DFT results

GGA-PBEsol predicts that B4 Cu2 Mo1 [Immm, No. 71] (+1.5% strain applied along the [010] axis) has a calculated band gap Eg of 0.0 eV.
PBEsol+DMFT predicts that Ba1 Cu3 O4 [Cmmm, No. 65] (-2.25% strain applied along the [100] axis) has a largest long-lived d-shell local moment in the paramagnetic state of 0.442 μ_B, a highest instantaneous on-site magnetic moment of the d electrons of 0.903 μ_B and a quasiparticle mass enhancement of 3.017.
PBEsol+DMFT gives In1 Pd1 Sn1 [R3m, No. 160] a largest long-lived d-shell local moment in the paramagnetic state of 0.000 μ_B, a highest instantaneous on-site magnetic moment of the d electrons of 0.656 μ_B and a quasiparticle mass enhancement of 1.006.
r²SCAN gives Sn3SiO8 [C222] a cell volume per atom of 12 Å³ per atom.
r2SCAN+D3(BJ) gives Pd1 Te6 V2 [C2/m, No. 12] a heat of formation of -0.4 eV per atom.
GGA-PBEsol gives Ta2C [I4/mcm] a calculated band gap Eg of 0.0 eV. Measurements on Ta2C (hexagonal L'3 type, P63/mmc) find a band gap of 0 eV (a metal, no gap).
r²SCAN gives TiWNi2Si2 [P21/m] (at 5 GPa) a cell volume per atom of 12 Å³ per atom.
rVV10 gives Nb2Sn3Se10 [C2/m] a cell volume per atom of 26 Å³ per atom.
PET-OMat-S (machine-learned potential) predicts that Ga2 In1 N1 Sb2 [Cm, No. 8] has a cell volume per atom of 24 Å³ per atom.
r²SCAN predicts that As2 Ba1 Ge1 O8 [C2/m, No. 12] ((001)-plane biaxial strain: +0.8%) has an a of 8.171 Å, a length of lattice vector b of 5.381 Å, a c of 7.776 Å, a crystallographic density Dx of 4.755 g/cm³, a mean nearest-neighbour (NN) spacing of 1.796 Å and a shortest As–X distance (X in the first shell) of 1.669 Å.
LDA gives C₅H₁₀N₁₀O₂ [P1̄, No. 2] (under an applied pressure of 0.5 GPa) (remark: doubtful) a reciprocal of the direction-averaged inverse hole effective mass of 4.796 m₀.
GGA-PBEsol predicts that La2Pt3Pd4 [Fmmm] has a density of states within about 0.2 eV of the Fermi energy of 0.492 states/eV per atom.